First-principles data

We ran DD-PBE0 on HSE06 geometries on the W(Hf) defect in monoclinic HfO2 (P21/c) (charge 0, spin 1, about C1 symmetry, nucleus: W with 7 O at 2.02 to 2.19 Å, part of the defect and with the most spin) and found that its Voronoi spin population of the atom is 1.507 electrons. We ran DD-PBE0 on HSE06 geometries on interstitial Tc in diamond cubic Si (Fd-3m) (charge 0, spin 1/2, about D2d symmetry, nucleus: Si with 4 Si at 2.33 to 2.36 Å, 4.78 Å from the atom with the most spin, mean of 4 alike) (remark: sensitive to the k-mesh) and found that its Voronoi spin population of the atom is 0.005 electrons. We ran DFT-HSE06 on the C(i) defect in 3C-CSi (F-43m) (3C polytype, charge 0, spin 1, about D2d symmetry, nucleus: Si with 4 C at 1.88 to 1.90 Å, 3.46 Å from the atom with the most spin, mean of 8 alike) and found that its Voronoi spin population of the atom is 0.001 electrons. When the (Ga(Si) + N(O)) complex in α-quartz O2Si (P3221) (charge 0, spin 1, about C1 symmetry, nucleus: Si with 3 O at 1.59 Å and 1 N at 1.77 Å, 1.77 Å from the atom with the most spin) is calculated with DFT-HSE06, the Voronoi spin population of the atom is 0.009 electrons, the PAW-sphere s spin population of the atom is -0.006 electrons, the PAW-sphere p spin population of the atom is -0.011 electrons and the d-projected spin magnetization within the atom's PAW sphere is 0.007 electrons. We ran PBEsol on HSE06 geometries on the Si(i) defect in zinc-blende GeSi (an ordered alloy, charge +1, spin 1/2, about C1 symmetry, nucleus: Si with 5 Ge at 2.37 to 2.69 Å, 4.88 Å from the atom with the most spin) (remark: this charge is never the stable one; sensitive to the k-mesh) and found that its Voronoi spin population of the atom is 0.030 electrons. We ran r2SCAN on HSE06 geometries on the Cu(C) defect in C (Fd-3m) (charge +1, spin 1, about C3v symmetry, nucleus: C with 4 C at 1.52 to 1.55 Å and 1 Cu at 2.48 Å, 2.48 Å from the atom with the most spin, mean of 3 alike) and found that its Voronoi spin population of the atom is -0.001 electrons. When the Mg(Ga) defect in monoclinic Ga2O3 (charge +1, spin 1, on the Ga site with 6 O at a mean 2.00 Å, about C1 symmetry, nucleus: Ga with 4 O at 1.81 to 1.90 Å, 3.34 Å from the atom with the most spin) is calculated with PBEsol on HSE06 geometries, the Voronoi spin population of the atom is -0.003 electrons. We ran DFT-HSE06 on the V(O) defect in hexagonal La2O3 (charge +1, spin 1/2, on the O site with 6 La at a mean 2.73 Å, about D3d symmetry, nucleus: La with 6 O at 2.30 to 2.72 Å, with the most spin, mean of 6 alike) and found that its Voronoi spin population of the atom is 0.121 electrons, its PAW-sphere s spin population of the atom is 0.003 electrons, its PAW-sphere p spin population of the atom is 0.009 electrons, its d-projected spin magnetization within the atom's PAW sphere is 0.014 electrons and its f-orbital spin population in the atom's PAW sphere is 0.005 electrons. We ran PBEsol on HSE06 geometries on the Y(Si) defect in beta-N4Si3 (charge +1, spin 1, about Cs symmetry, nucleus: Y with 7 N at 2.20 to 2.91 Å, part of the defect, 4.05 Å from the atom with the most spin) and found that its Voronoi spin population of the atom is 0.001 electrons. We ran PBEsol on HSE06 geometries on Zn on Al's site in alpha-Al2O3 (R-3c) (charge 0, spin 1/2, about C1 symmetry, nucleus: Al with 6 O at 1.85 to 1.96 Å, 1.89 Å from the atom with the most spin) (remark: not a gapped ground state in this method) and found that its Voronoi spin population of the atom is -0.001 electrons. We ran r2SCAN on HSE06 geometries on Ga on In's site next to a vacancy of In in bixbyite In2O3 (Ia-3) (charge 0, spin 1/2, on the In site with 6 O at a mean 2.19 Å and the In site with 6 O at a mean 2.19 Å, about C1 symmetry, nucleus: O with 1 O at 1.31 Å and 2 In at 2.45 to 2.49 Å, with the most spin) and found that its Voronoi spin population of the atom is 0.482 electrons. We ran DD-PBE0 on HSE06 geometries on the Fe(Ga) defect in GaInO4Zn (P2/m) (Ga and Zn ordered in rows, charge +1, spin 2, about Cs symmetry, nucleus: In with 6 O at 2.13 to 2.33 Å, 3.66 Å from the atom with the most spin, mean of 2 alike) and found that its Voronoi spin population of the atom is 0.003 electrons. When the (O(N) + H(i)) complex in sinoite (N2OSi2) (charge -1, spin 1/2, about C1 symmetry, nucleus: Si with 1 H at 1.47 Å, 1 O at 1.66 Å, 2 N at 1.80 to 1.81 Å and 1 Si at 2.48 Å, 2.48 Å from the atom with the most spin) is calculated with DD-PBE0 on HSE06 geometries (remark: this charge is never the stable one), the Voronoi spin population of the atom is 0.163 electrons. We ran DD-PBE0 on HSE06 geometries on the Mg(Hf) defect in HfO4Zr (Pc) (polar orthorhombic phase, Hf and Zr in alternate (001) planes, charge -1, spin 1/2, about C1 symmetry, nucleus: Hf with 7 O at 2.03 to 2.26 Å, 2.26 Å from the atom with the most spin) and found that its Voronoi spin population of the atom is -0.011 electrons. We ran PBEsol on HSE06 geometries on the V(O) defect in m-O2Zr (charge -1, spin 1/2, on the O site with 4 Zr at a mean 2.21 Å, about C1 symmetry, nucleus: Zr with 6 O at 2.07 to 2.26 Å, 3.43 Å from the atom with the most spin) and found that its Voronoi spin population of the atom is 0.057 electrons.